Crystal	System	Functional	Remark	Result
amorphous InGaZnO$_4$ surface with OH at an areal density of 6.9 nm⁻²	surface Zn atom (bonded to 3 O, and to N of the adsorbate; 1.0 Å below the adsorbate-free surface's top heavy atom) beside intact adsorbed (3-dimethylaminopropyl)dimethylindium, at a coverage of 0.86/nm²	PBEsol ΔSCF on r2SCAN+rVV10 geometries	its lab check passed, but had no case like this; one small patch, and a learned potential made the glass; the surface is metastable, as it has a lower form; partly dissociated, with a bond stretched by over 18%; its calibration, in a metal, may not carry over; a bond of the surface opens	binding energy E$_b$ of the zinc 2p3/2 level with respect to the vacuum level of the surface without adsorbates (calibrated to one measured line) 1025.93 eV
hydroxylated rutile-phase SnO$_2$(110) with 4.7 on-top OH and 4.7 bridging OH per square nanometre	Zn atom (in HOZn; bonded to O, and to 2 O of the surface) of the adsorbed product of the step O-ZnEt* + H2O → O-Zn(OH)* + C2H6 (earlier: ZnEt2 binds at O-H and loses Et as C2H6), at a coverage of 0.78/nm²	r2SCAN ΔSCF on r2SCAN+rVV10 geometries	its lab check passed, but had no case like this; its calibration, in a metal, may not carry over; the product may have lower forms	binding energy E$_b$ of the zinc 2p3/2 level with respect to the vacuum level of the surface without adsorbates (calibrated to one measured line) 1027.47 eV
fluorinated wurtzite ZnO(10-10) with 11.9 F per nm²	surface Zn atom (bonded to 2 O and 2 F, and to O of the adsorbate; 1.0 Å below the adsorbate-free surface's top heavy atom) beside intact adsorbed RuO4, at a coverage of 0.75/nm²	PBEsol ΔSCF on r2SCAN+rVV10 geometries	its lab check passed, but had no case like this; the surface is metastable, as it has a lower form; its calibration, in a metal, may not carry over	binding energy E$_b$ of the zinc 2p3/2 level with respect to the vacuum level of the surface without adsorbates (calibrated to one measured line) 1027.81 eV
bare zinc-blende ZnS(110)	surface Zn atom (bonded to 3 S, and to O of the adsorbate; 2.0 Å below the adsorbate-free surface's top heavy atom) beside reacted O3 (split into 3 × O (on S and Zn)), at a coverage of 0.82/nm²	PBEsol ΔSCF on r2SCAN+rVV10 geometries	its lab check passed, but had no case like this; its calibration, in a metal, may not carry over; other products may be lower	binding energy E$_b$ of the zinc 2p3/2 level with respect to the vacuum level of the surface without adsorbates (calibrated to one measured line) 1027.28 eV
clean (100)-oriented TiN surface	Zn atom (bonded to Ti of the surface) of the adsorbed product of the step ZnEt* → Zn* + Et* (earlier: ZnEt2 dissociates at its bond to Et), at a coverage of 0.86/nm²	r2SCAN ΔSCF on r2SCAN+rVV10 geometries	its lab check passed, but had no case like this; its calibration, in a metal, may not carry over; the product may have lower forms	E$_B$(Zn 2p3/2) (E$_F$ = 0, calibrated to one experimental line) 1022.40 eV
clean (110)-oriented InP surface	Zn atom (in C2H5Zn; bonded to C, and to P of the surface) of the adsorbed product of the step ZnEt2 → ZnEt* + Et*, at a coverage of 0.68/nm²	r2SCAN ΔSCF on r2SCAN+rVV10 geometries	its lab check passed, but had no case like this; its calibration, in a metal, may not carry over; the product may have lower forms	binding energy E$_b$ of the zinc 2p3/2 level with respect to the vacuum level of the surface without adsorbates (calibrated to one measured line) 1027.53 eV
β-Si3N4(0001) with 6.0 OH and 6.0 NH per nm²	Zn atom (in C2H5Zn; bonded to C, and to O of the surface) of the adsorbed product of the step O-H* + ZnEt2 → O-ZnEt* + C2H6, coverage 0.67 per nm²	r2SCAN ΔSCF on r2SCAN+rVV10 geometries	its lab check passed, but had no case like this; the surface is metastable, as it has a lower form; its calibration, in a metal, may not carry over; the product may have lower forms	binding energy E$_b$ of the zinc 2p3/2 level with respect to the vacuum level of the surface without adsorbates (calibrated to one measured line) 1028.55 eV
hydroxylated (-111) face of monoclinic-phase HfO$_2$ bearing 2.3 terminal and 2.3 bridging OH groups per square nanometer	Zn atom (bonded to 2 C, and to O and Hf of the surface) of intact adsorbed ZnMe2, at a coverage of 0.76/nm²	HSE06 ΔSCF on r2SCAN+rVV10 geometries	its lab check passed, but had no case like this; its calibration, in a metal, may not carry over	binding energy E$_b$ of the zinc 2p3/2 level with respect to the vacuum level of the surface without adsorbates (calibrated to one measured line) 1026.82 eV